First-principles data

Crystal  Case  Functional  Remark  Free-surface segregation energy from a substitutional site in bulk Mo (negative if bound) (solute at its most stable site on either fracture surface) [eV]
Zn at the Σ3 (110) twist grain boundary in bcc Mo  one solute atom per 0.84 nm²  r2SCAN meta-GGA  not checked against measurements  -1.02